Formula & Symmetry & Theory & Remark & Formation enthalpy [eV/atom] \\
\hline
MnFe₂Ni₃ & P2/m, No. 10 & r²SCAN & doubtful: it includes the strain energy of another functional's geometry & -0.12 \\